DFT results

Formula  Space group  System  Theory  Defect formation enthalpy ΔHf [eV]
Ir₆Sr₄O₁₉  I23, #197  neutral vacancy on the strontium sublattice (V_Sr), Sr-rich  DFT-r2SCAN  8.4